DFT results

compound; symmetry; method; remark; mixing enthalpy with respect to Pm3̄m La₄O and Pm3̄m Y₄O [meV per atom]
tetragonal lanthanum yttrium oxide (La₂Y₂O); P4/mmm; LDA (VWN); doubtful: it includes the strain energy of another functional's geometry; -19.38